Computed values

Calculations on a ferroelectric Pca2_1 Hf₀.₅Zr₀.₅O₂(001) film sandwiched between Mo(110) electrodes under short-circuit conditions (8 cation layers thick, ordered cation sublattice, bcc Mo matched to the film's in-plane cell, single-domain model with abrupt interfaces, polarization taken relative to cubic fluorite, Ru-substituted first electrode plane at the top interface, polarization pointing toward that interface) with r2SCAN+rVV10 (remark: not checked against measurements; an electrode reconstructed) yield an n-type barrier-height shift at the top interface compared with the unmodified one of 1.10 eV.

Calculations on a short-circuited metal-insulator-metal stack (metal: Mo(110), insulator: wurtzite Al₀.₆₇Sc₀.₃₃N(0001)) (8 cation planes thick, ordered alloy with zigzag chains of the rarer cation, bcc Mo strained to fit the film, abrupt single-domain model, with Ta in place of the metal of the electrode's first plane at its top interface, polarized toward the top interface) with LDA on r2SCAN+rVV10 geometries (remark: not checked against measurements) yield an n-type barrier-height shift at the top interface compared with the unmodified one of 0.00 eV.